{"formula": "(001)-oriented rock-salt TiN surface", "case": "film 19.1 angstroms in thickness", "xc": "PBEsol", "density of states within about 0.2 eV of the Fermi level [states/eV per atom]": 0.414}
{"formula": "(001)-oriented MnP-type PdGe surface", "case": "film 9.3 angstroms in thickness", "xc": "PBEsol", "density of states within about 0.2 eV of the Fermi level [states/eV per atom]": 0.488}
{"formula": "(110)-oriented Mo surface", "sg": "Im-3m, no. 229", "case": "film 4.5 angstroms in thickness", "xc": "r2SCAN", "density of states within about 0.2 eV of the Fermi level [states/eV per atom]": 0.964}
{"formula": "VNbSe4", "sg": "P2/m", "case": "sheet, 1 layer", "xc": "PBE+D3(BJ)", "remark": "doubtful: the k-mesh, or the interpolation on it, may be too coarse", "density of states within about 0.2 eV of the Fermi level [states/eV per atom]": 0.484, "spin polarisation near the Fermi level [%]": -0.40}
{"formula": "TaMoCN", "sg": "P3m1", "xc": "r2SCAN+SOC", "density of states within about 0.2 eV of the Fermi level [states/eV per atom]": 0.237, "mean Fermi velocity [10⁵ m/s]": 3.558}
{"formula": "intermetallic CoTi", "case": "(110) slab, approx. thickness 8 Å, Zr instead of the outermost Ti", "xc": "r2SCAN", "density of states within about 0.2 eV of the Fermi level [states/eV per atom]": 0.665}
{"formula": "magnesium indium aluminum silicide (MgInAl2Si2)", "sg": "Pmn21, no. 31", "case": "(100) slab, film 4.0 angstroms in thickness", "xc": "LDA", "density of states within about 0.2 eV of the Fermi level [states/eV per atom]": 0.502}
{"formula": "(100)-oriented epsilon-AuSn2 surface", "case": "film 10.6 angstroms in thickness", "xc": "PBE", "density of states within about 0.2 eV of the Fermi level [states/eV per atom]": 0.451}
{"formula": "(100)-oriented TaMoGe2Si2 surface", "sg": "C2/m, no. 12", "case": "film 12.2 angstroms in thickness", "xc": "PBEsol", "density of states within about 0.2 eV of the Fermi level [states/eV per atom]": 0.588}
{"formula": "MoReS4", "sg": "Cm", "case": "sheet, 1 layer", "xc": "LDA", "density of states within about 0.2 eV of the Fermi level [states/eV per atom]": 0.475}
{"formula": "magnesium copper arsenide (MgCuAs)", "sg": "P4/nmm, no. 129", "case": "(001) slab, film 19.0 angstroms in thickness", "xc": "LDA", "density of states within about 0.2 eV of the Fermi level [states/eV per atom]": 0.093}
{"formula": "tungsten titanium silicide (WTiSi2)", "sg": "P-6m2, no. 187", "case": "(010) slab, film 7.4 angstroms in thickness", "xc": "r2SCAN", "density of states within about 0.2 eV of the Fermi level [states/eV per atom]": 0.756}
{"formula": "MgYTl", "sg": "P-62m", "xc": "r2SCAN", "remark": "doubtful", "density of states within about 0.2 eV of the Fermi level [states/eV per atom]": 0.147}
{"formula": "(010)-oriented ordered Hf0.5Ti0.5Si2 surface", "sg": "Amm2, no. 38", "case": "film 7.2 angstroms in thickness", "xc": "PBEsol", "density of states within about 0.2 eV of the Fermi level [states/eV per atom]": 0.662}
{"formula": "CoWP", "sg": "Pnma", "case": "(001) surface, 13.4 Å film", "xc": "LDA", "density of states within about 0.2 eV of the Fermi level [states/eV per atom]": 0.645}
{"formula": "Fe", "case": "(001) slab, approx. thickness 10 Å, Co instead of the outermost Fe", "xc": "PBE", "density of states within about 0.2 eV of the Fermi level [states/eV per atom]": 1.005, "spin polarisation near the Fermi level [%]": -12.82, "largest spin moment on one atom [μB]": 2.528}
{"formula": "(11-20)-oriented BeTiCTe surface", "sg": "R3m, no. 160", "case": "film 8.4 angstroms in thickness", "xc": "PBEsol", "remark": "doubtful: the cells may differ in a second way, such as a distortion that only some of them made, so their differences needn't come from the stated change", "density of states within about 0.2 eV of the Fermi level [states/eV per atom]": 0.583}
{"formula": "rammelsbergite (NiAs2)", "sg": "Pnnm", "xc": "PBE", "density of states within about 0.2 eV of the Fermi level [states/eV per atom]": 0.404}
{"formula": "titanium niobium nitride (Ti3Nb2N5)", "sg": "I4/mmm, no. 139", "case": "(110) slab, film 4.3 angstroms in thickness", "xc": "PBEsol", "density of states within about 0.2 eV of the Fermi level [states/eV per atom]": 0.614}
{"formula": "LiCdPtSn", "sg": "F-43m", "case": "(110) surface, 9.2 Å film", "xc": "PBEsol", "density of states within about 0.2 eV of the Fermi level [states/eV per atom]": 0.324}
{"formula": "tantalum niobium carbide (TaNbC)", "sg": "P3m1, no. 156", "case": "(11-20) slab, film 7.8 angstroms in thickness", "xc": "PBEsol", "density of states within about 0.2 eV of the Fermi level [states/eV per atom]": 0.629}
{"formula": "titanium oxide (Ti2O)", "case": "(10-10) slab, approx. thickness 10 Å, Co instead of the outermost Ti", "xc": "PW91", "density of states within about 0.2 eV of the Fermi level [states/eV per atom]": 0.397, "spin polarisation near the Fermi level [%]": -18.49, "largest spin moment on one atom [μB]": 0.966}
{"formula": "Ni2Ag3", "case": "(100) film, about 8 Å thick", "xc": "PBEsol", "remark": "doubtful", "density of states within about 0.2 eV of the Fermi level [states/eV per atom]": 0.901, "spin polarisation near the Fermi level [%]": -29.69}
{"formula": "lanthanum rhodium arsenide (LaRh2As2)", "sg": "P4/nmm, no. 129", "case": "(100) slab, film 6.5 angstroms in thickness", "xc": "r2SCAN", "density of states within about 0.2 eV of the Fermi level [states/eV per atom]": 0.602}